DFT results

Crystal	Case	Theory	Minimum Ag–Al separation [Å]	Minimum Ag–Ni separation [Å]	Increase in normal expansion over the pure, solute-free grain boundary [Å]
silver incorporated on the nickel sublattice at the Σ5 (310) symmetric tilt grain boundary about [001] in CsCl-type NiAl	1.29 at/nm² of solute	DFT (r2SCAN)	2.63	2.87	0.07